compound; system; theory; remark; segregation energy from a substitutional site in bulk WSi2 (negative if bound) [eV]
P occupying W sites at the coincidence-lattice interface of tetragonal WSi2(110) against Ta-terminated TaN(0001) (WC structure); substitutional solute on the W sublattice at 0.7 Å from the interfacial plane, 0.71 nm² per solute, 4:9 supercell matching, rotation 0.2°, in-plane strain in TaN of 3.1% and 2.3%; r2SCAN; "not checked against measurements; an idealized interface, with no sites tried inside the TaN"; -2.44